The (001) surface of Mn3SnSb [C2/m] was studied in r2SCAN meta-GGA, where its surface formation energy equals 0.67 J m-2. The (110) surface of BeGa$_{2}$SiAs$_{4}$ [No. 82] was studied in r2SCAN meta-GGA, where its surface formation energy equals 1.08 J m-2. The (0001) surface of Ag16BiTa15O48 [R-3] was studied in r2SCAN meta-GGA (remark: may be polar), where its surface formation energy equals 1.25 J m-2. Within r2SCAN meta-GGA, the (310) surface of Hf$_{4}$ZrN$_{4}$ [No. 87] is found to have a surface formation energy of 1.69 J m-2. Within r2SCAN meta-GGA, the (110) surface of Hf$_{3}$NiPt$_{2}$ [No. 63] (spin-paired calculation) is found to have a surface formation energy of 2.13 J m-2. Within r²SCAN+rVV10, the (102) surface of Cd3BeTe4 [I-42m] is found to have a surface formation energy of 0.40 J m-2. The (0001) surface of BaSn$_{2}$As$_{2}$ [No. 166] was studied in r²SCAN+rVV10, where its surface formation energy equals 0.35 J m-2. The (001) surface of Pa$_{5}$N$_{7}$Te$_{3}$ [No. 129] was studied in r2SCAN meta-GGA, where its surface formation energy equals 0.07 J m-2.